Crystal, Space group, System, Theory, Remark, Result
reaction Ni(CH2CHCH2)Cp(g) + 3 Al(CH3)3(g) → NiAl(s) + Al(CH3)2Cp(g) + Al(CH2CHCH2)(CH3)2(g) + 5 CH3(g), -, -, ωB97M(2) with measured sublimation enthalpies and rev-vdW-DF2's formation energy of the solid, the same calculation in ωB97M-V missed its lab check, ΔH_rxn(298 K) 8.05 eV
"adsorbate-free W2N(001) (tetragonal, β-Mo2N prototype)", -, "ordered monolayer of the thiol C12H26S (R-SH → RS* + ½ H2, R = dodecyl), coverage 5.46 molecules nm⁻², 1 per surface cell", BEEF-vdW on rev-vdW-DF2 geometries, not checked against measurements, bare-surface work function Φ0 4.18 eV
α-Al2O3, R-3c, "interstitial Ni, net spin 1 μB at charge +1 and 0 μB at charge 0", r²SCAN, such values missed their lab check, "ΔE_rel at q = +1, initial geometry q = 0 2.22 eV; ΔE_rel at q = 0, initial geometry q = +1 2.11 eV"
zinc blende ZnS, F-43m, "complex of Ag at the Zn position and Na at the Zn position (Ag_Zn–Na_Zn), lowest-energy configuration for each charge state", r²SCAN, not checked against measurements, "Ω_rel at q = 0 20.6 Å^3; biaxial strain coefficient of the defect formation energy ((001) plane, tensile positive), lowest value over all orientations, charge state 0 -122 meV/%; maximum dE_f/dε over defect orientations for biaxial tensile strain in the (001) plane, charge state 0 2 meV/%; strain sensitivity of the defect formation energy under [110] uniaxial tensile stress, signed minimum over orientations (q = 0) -76 meV/%; dE_f/dε for uniaxial stress ∥ [110] (ε > 0 in tension, q = 0, max. over orientations) 44 meV/%"
ligand redistribution MoOCl3(g) + SiH2Cl2(g) → MoH(O)Cl2(g) + SiHCl3(g), -, -, ωB97M-V//ωB97X-D3(BJ), not checked against measurements, "ΔH‡ (298 K, doublet path, vs. separated reactants) 46.1 kJ mol⁻¹"
cobalt disilicide, Fm-3m, "O interstitial defect (O_i), lowest-energy site, O referenced to gas-phase O2", RPBE on rescaled r²SCAN geometries, not checked against measurements, solution energy without ZPE correction -0.58 eV; zero-point-corrected dissolution energy (zero-point term from r²SCAN) -0.55 eV
gaseous [ZnCl2]2, -, name: zinc dichloride dimer, binary-encounter-Bethe (BEB) theory on G0W0 levels//ωB97X-D3(BJ), not checked against measurements, total EI cross section (100 eV) 17.6 Å²; total EI cross section (200 eV) 14.6 Å²; total EI cross section (500 eV) 9.23 Å²; total EI cross section (1000 eV) 5.85 Å²
"gallium zinc oxide (amorphous, 1 Ga per 5 Zn)", -, "Zn atom (bonded to 4 O at 1.95 to 2.09 Å), sample 4, generated by quenching, no defect introduced", r²SCAN, "such values missed their lab check; a learned potential made the glass; the sign means little, as η is near 1", C_Q(⁶⁷Zn) 8.0 MHz; electric-field-gradient (EFG) asymmetry η 0.91
gaseous TiPh(OMe)3, -, name: trimethoxo(phenyl)titanium, G0W0@ωB97X-D3(BJ)//ωB97X-D3(BJ), not checked against measurements, "negative of the energy of occupied level 19 relative to vacuum, counted from the highest, degenerate levels grouped 21.9 eV; negative of the energy of occupied level 20 relative to vacuum, counted from the highest, degenerate levels grouped 22.9 eV; negative of the energy of occupied level 21 relative to vacuum, counted from the highest, degenerate levels grouped 25.7 eV; negative of the energy of occupied level 22 relative to vacuum, counted from the highest, degenerate levels grouped 30.1 eV"
gaseous CF3COF, -, name: trifluoroacetyl fluoride, G0W0@ωB97X-D3(BJ)//ωB97X-D3(BJ), -, "negative of the energy of occupied level 1 relative to vacuum, counted from the highest, degenerate levels grouped 13.2 eV; negative of the energy of occupied level 2 relative to vacuum, counted from the highest, degenerate levels grouped 15.2 eV; negative of the energy of occupied level 3 relative to vacuum, counted from the highest, degenerate levels grouped 15.6 eV; negative of the energy of occupied level 4 relative to vacuum, counted from the highest, degenerate levels grouped 16.3 eV; negative of the energy of occupied level 5 relative to vacuum, counted from the highest, degenerate levels grouped 16.9 eV; negative of the energy of occupied level 6 relative to vacuum, counted from the highest, degenerate levels grouped 17.8 eV"
niobium phosphide, I41md, "substrate-free layer, 0.67 nm thick, parallel to the (100) plane, thickness: 4 atomic layers, top-side adsorbate: ordered F at 2.6 atoms/nm², temperature: 300 K, transport direction: [001]", PBEsol on rescaled r²SCAN geometries, not checked against measurements, ballistic electrical conductance per unit width with a rigid -0.2 eV shift of the Fermi level 1.18 G₀/nm; ballistic electrical conductance per unit width with a rigid -0.1 eV shift of the Fermi level 1.80 G₀/nm; ballistic electrical conductance per unit width with a rigid +0.1 eV shift of the Fermi level 2.13 G₀/nm; ballistic electrical conductance per unit width with a rigid +0.2 eV shift of the Fermi level 1.78 G₀/nm
bare Pd(111), -, "surface Pd atom (bonded to H and 9 Pd; level with the adsorbate-free surface's top heavy atom; one of 3 alike) beside the adsorbed product of the step SiH4 → SiH3* + H*, coverage 0.95 per nm²", RPBE ΔSCF on r²SCAN+rVV10 geometries, "its lab check passed, but had no case like this; the product may have lower forms", "binding energy of the Pd 3d5/2 photoemission line (zero at the Fermi level, calibrated using one measured line) 335.00 eV; palladium 3d5/2 core-electron binding energy shift (ΔCEBE) from the same level in the substrate -0.09 eV"